Task: estimate the LDA result for cesium thallium tin fluoride (CsTlSnF6) (P3m1) (remark: doubtful: it includes the strain energy of another functional's geometry).
Answer: formation energy referenced to the P-3m1 phases of Tl2SnF6 and Cs2SnF6 15.46 meV/atom